Q: What does DD-r²SCAN give for interstitial Zn in diamond cubic silicon (in its lowest form at each charge)?
A: The one third of the trace of the isotropic elastic dipole tensor, Tr(P)/3, in the +2 charge state with the Fermi energy at the valence-band edge (positive if the defect expands the lattice) is 6.5 eV.

Q: What does PBEsol ΔSCF on r²SCAN+rVV10 geometries give for a C atom (in C4H12NSi; bonded to 3 H and Si; C-Si 1.90 Å) of reacted SiMe3(NMe2) (split into C4H12NSi (on Mo) and CH3 (on Mo)) on bare Mo(110) (coverage 0.89 per nm²) (remark: its lab check passed, but had no case like this; other products may be lower)?
A: The binding energy of the C 1s photoemission line (zero at the Fermi level, calibrated using one measured line) is 284.23 eV.